First-principles data

With HSE, we obtain for CsAlP₂O₇ in #14 a computed lowest direct bandgap of 7.55 eV.
With HSE, we obtain for NaGeNbO₅ in #9 a computed lowest direct bandgap of 4.77 eV.
With r²SCAN, we obtain for the cesium nickel selenide Cs₂Ni₃Se₄ in #69 a computed lowest direct bandgap of 1.05 eV.
With HSE, we obtain for hexagonal YAlO3 in P63/mmc a computed lowest direct bandgap of 5.70 eV.
With HSE, we obtain for La(CN₂)F in #47 a computed lowest direct bandgap of 4.53 eV and a density ρ of 3.19 g/cm3.
With HSE, we obtain for Zn₂SbI in #33 a computed lowest direct bandgap of 2.03 eV.
Calculations on the lithium yttrium copper telluride LiYCu₄Te₄ in #10 with HSE yield a computed lowest direct bandgap of 1.21 eV.
Calculations on K₂SiSb₂ in #72 with r2SCAN+rVV10 yield a computed lowest direct bandgap of 0.75 eV.